DFT results

compound; symmetry; system; theory; minimum anti-site pair energy [eV]
Ag4HgGe2S7; Cc; -; r2SCAN; -0.01
Cd2GeSiP4; I-4; elements: metals; r²SCAN+rVV10; 0.03
chalcopyrite lithium gallium diselenide; -; -; r²SCAN+rVV10; 1.40
Tl2ZrTe3; P21/m; -; r²SCAN+rVV10; 1.71